First-principles data

| Formula | Space group | Case | Theory | Result |
|---|---|---|---|---|
| trigonal BaTiAsPS8 | P3 | - | PBEsol+DMFT | maximum PM-phase persistent d-shell moment 0.030 μB; largest unscreened (instantaneous) d-shell local moment 1.439 μB |
| orthorhombic WZr3C4 | Amm2 | - | HSE | atomic volume 15.3 Å^3/atom |
| D019 Ni3In | - | (11-20) biaxial strain, ε = +1.5% | PET-OMat-S (machine-learned potential) | atomic volume 13.2 Å^3/atom |
| tetragonal MgAg2GeSe4 | I-4 | uniaxially strained by +1.6% along [100] | GGA-PBEsol | E_strain 0.517 meV/atom; uniaxial stress σ (positive in tension) 0.416 GPa |